| formula | space group | method | remark | result |
|---|---|---|---|---|
| Li$_2$Na$_2$P$_2$Sr | R-3m | DFT-PBEsol | doubtful | m$_h$* (harmonic average over directions) 0.405 m0 |
| CdAlPSe | R3m | DFT (r2SCAN) | - | m$_h$* (harmonic average over directions) 0.344 m0 |
| BaLa$_2$O$_4$ | Fd-3m | r2SCAN+D4 | - | m$_h$* (harmonic average over directions) 1.342 m0 |
| AgKTe | P6$_3$/mmc | DFT-PBEsol | - | m$_h$* (harmonic average over directions) 0.113 m0; shear modulus (VRH average) 15.85 GPa; polycrystalline Young's modulus (Hill) 39.85 GPa; single-crystal elastic constant C11 81.40 GPa; single-crystal elastic constant C12 37.94 GPa |